First-principles data

(110)-oriented Ga2TeSe2 surface (space group I41md), a half layer of Se termination above Ga, from the bulk band edges; r2SCAN+rVV10; electron affinity: 3.62 eV
(001)-oriented beta-Sr2SiO4 surface, Sr termination above O, from the bulk band edges; r2SCAN meta-GGA; electron affinity: -0.95 eV
Pr2Ta2O7Cl2 (space group C2/m), (100) surface, ending in Cl (out of OCl) over Pr, O (out of OCl) and O, from the bulk band edges; r2SCAN meta-GGA (remark: 4f levels left out); electron affinity: 4.43 eV
vysotskite (PdS) (space group P42/m), (100) surface plane, Pd termination above 2 S, from the bulk band edges; r2SCAN meta-GGA; electron affinity: 5.93 eV
(0001)-oriented V2Al4O9 surface (space group P-3c1), V termination above 3 O, from the bulk band edges; HSE06 hybrid DFT; electron affinity: 2.06 eV
KIn3Cr2O8(OH)6 (space group R-3m), (01-12) surface, ending in 2 O over 2 H, KIn, 2 H, 2 O, O, 2 O, O and CrH, from the bulk band edges; r2SCAN meta-GGA; electron affinity: 4.85 eV
GaAl7O12 (space group R-3), (10-11) surface, ending in 4 O over 4 Al, from the bulk band edges; HSE06 hybrid DFT; electron affinity: 0.62 eV
(101)-oriented FeSeS surface (space group Pmn21), Se termination above Fe, from the bulk band edges; HSE06 hybrid DFT; electron affinity: 3.59 eV
MgCd3O4 (space group P-43m), (100) surface, ending in half a plane of Cd over 2 O, from the bulk band edges; HSE06 hybrid DFT; electron affinity: 4.07 eV
BiAs3S6 (space group P21/m), (10-1) surface, ending in As over S, from the bulk band edges; HSE06 hybrid DFT; electron affinity: 4.02 eV
(112)-oriented BaTe2 surface (space group I4/mcm), a half layer of Ba2Te2 termination above Te, from the bulk band edges; HSE06 hybrid DFT; electron affinity: 2.85 eV
(011)-oriented HgCs3Cl5 surface (space group Pnma), Cl termination above Cl and Hg, from the bulk band edges; r2SCAN+rVV10; electron affinity: 3.75 eV